DFT results

| compound | space group | system | method | remark | result |
|---|---|---|---|---|---|
| Cd4SSe2Te | P3m1 | - | CAM-B3LYP | - | calculated smallest direct gap 3.324 eV |
| RbMgRhH6 | F-43m, no. 216 | - | mBEEF | doubtful | hole mass (harmonic mean over directions) 4.522 m_e |
| Ti3Ru | Immm, no. 71 | biaxial ε∥ = -1%, (001) plane | DFT-r2SCAN | - | longest distance from Ti to its first shell of neighbours 3.320 Å; strain normal to the (001) plane 0.745 % |
| HgAlSBr | P3m1, no. 156 | - | DFT-r2SCAN | - | mean electronic relative permittivity 4.759; long-wavelength refractive index (mean over directions) 2.182 |
| Pt5IrSi3 | Amm2 | - | PET-OMat-S (machine-learned potential) | - | volume 14.9 Å³/atom |
| Heusler MgNi2In | Fm-3m, no. 225 | - | r2SCAN+rVV10 | - | calculated band gap 0.00 eV |
| NiSnF6 | R-3 | -3% uniaxial strain along [0001], other dimensions held | DFT-HSE06 | - | calculated band gap 5.37 eV |
| BaSr2SiO5 | Fmmm, no. 69 | - | SG4 | doubtful: it includes the strain energy of another functional's geometry | energy of mixing from Ba3SiO5 and Sr3SiO5 in the I4/mcm structure 38.53 meV/atom |
| V4SnN2Se | P-6m2, no. 187 | - | DFT-PBEsol | - | lowest optical phonon at the zone centre (negative if imaginary) 80.61 cm⁻¹ |
| Mg2PbSiSb4 | I-4 | - | DFT-r2SCAN | - | lowest optical phonon at the zone centre (negative if imaginary) 42.65 cm⁻¹ |
| Zn2Sc6O | Fm-3m | on the lattice of Mg2Sc6O | DFT-r2SCAN | - | density of states within about 0.2 eV of the Fermi level 0.964 states/eV per atom |
| HfZn | P4/nmm, no. 129 | - | MACE-MPA-0 (machine-learned potential) | - | lowest optical phonon at the zone centre (negative if imaginary) 89.49 cm⁻¹ |
| ordered In0.5Al0.25Ga0.25Se | Cm, no. 8 | - | DFT-PBEsol | - | volume 25.7 Å³/atom |
| CsNa2YCl6 | R3, no. 146 | - | TASK | doubtful | hole mass (harmonic mean over directions) 3.019 m_e |
| CoPd7 | Fm-3m, no. 225 | - | DFT-PBEsol | - | density 11.77 g/cm³; mean distance to the nearest neighbour 2.717 Å; lattice constant a 7.684 Å; mean distance from the Pd site to its 12 nearest neighbours 2.717 Å |
| Ti2WAu | Ama2, no. 40 | - | BEEF-vdW | - | volume 16.5 Å³/atom |
| BeZnTe2 | I-42d, no. 122 | - | PET-MAD-S 1.6+D3(BJ) (machine-learned potential) | - | shear modulus (Hill average) 31.34 GPa; Young's modulus (Hill average) 78.46 GPa; elastic constant C11 80.65 GPa; elastic constant C12 39.81 GPa; elastic constant C13 38.71 GPa; elastic constant C33 78.70 GPa |
| SrCuBr4 | I4/mcm | - | DFT-r2SCAN | - | density 4.384 g/cm³; mean distance to the nearest neighbour 2.561 Å; lattice constant a 7.302 Å; lattice constant c 13.38 Å; mean distance from the Br site to its first shell of neighbours 2.439 Å |
| ordered In0.8Ga0.2As0.8Sb0.2 | I-4m2, no. 119 | biaxial ε∥ = +0.75%, (001) plane | DFT-HSE06 | - | volume 28.7 Å³/atom |
| Sn3HfO8 | Cmmm, no. 65 | - | DFT-r2SCAN | - | lowest optical phonon at the zone centre (negative if imaginary) 101.7 cm⁻¹; mean lattice thermal conductivity at 300 K 29.12 W/(m K); mean lattice thermal conductivity at 300 K with a single isotope of each element 29.98 W/(m K) |
| BeAg2I3Br | Cm | - | DFT-PBEsol | - | lattice constant a 9.093 Å; lattice constant b 8.803 Å; lattice constant c 7.113 Å; density 5.051 g/cm³; mean distance to the nearest neighbour 2.431 Å; β of the conventional cell 127.7 ° |
| YAgO2 | P63/mmc, no. 194 | - | DFT-PBEsol | without LO-TO splitting | top optical phonon 652 cm-1 |
| BeCd2S3 | I-4m2, no. 119 | - | revPBE0 | - | calculated band gap 3.50 eV |
| MoTiSiGe3 | C2, no. 5 | biaxial ε∥ = -2.25%, (010) plane | PET-MAD-S 1.6 (machine-learned potential) | - | energy relative to the unstrained cell 19.05 meV/atom; mean in-plane stress, positive in tension -9.460 GPa |